According to PBEsol ΔSCF on r2SCAN+rVV10 geometries, a surface Co atom (bonded to 6 Si, and to O and Mo of the adsorbate; 0.5 Å below the adsorbate-free surface's top heavy atom; one of 2 alike) beside intact adsorbed MoO2Cl2 on CoSi<sub>2</sub>(111) (bare, Si-Co-Si termination) (adsorption density 0.91 nm⁻²) (remark: its lab check passed, but had no case like this; partly dissociated, with a bond stretched by over 18%) has a Co 2p3/2 core-level shift with respect to the substrate line of -0.06 eV.
According to optB88-vdW on rev-vdW-DF2 geometries, an ordered monolayer of the alcohol C18H38O (R-OH → RO* + ½ H2, R = octadecyl) on (111) face of bare copper (areal density 5.21 nm⁻², 2-molecule supercell) (remark: this kind of calculation missed its lab check; such changes were mostly too negative; noisy by about 0.05 eV) has a work function shift relative to the uncoated surface of -1.46 eV.
According to ωB97X-D3(BJ), the gas-phase ligand exchange Cu(acac)2 + SiH2Cl2 → Cu(acac)Cl + SiH2ClOC(CH3)(CHC(CH3)(O)) (acac: acetylacetonate) has a Cu–Cl internuclear separation for the new bond in the first-listed product of 2.11 Å, a Mayer's bond order for the new copper-chlorine bond in the first-listed product of 1.03, a Hirshfeld charge of Cu in the first product of 0.61 e, a distance between the newly bonded Si and O atoms in the second product of 1.72 Å, a Mayer bond order of the new Si-O bond in the second product of 1.38 and a Hirshfeld charge of the silicon atom in the second product of 0.35 e.
At the r2SCAN+rVV10//rev-vdW-DF2 level, the elementary step HCl(ads) + O(ads) → OH(ads) + Cl(ads) on Mo(110) (remark: not checked against measurements) shows a ΔE<sub>rxn</sub> (species adsorbed separately) of -1.51 eV.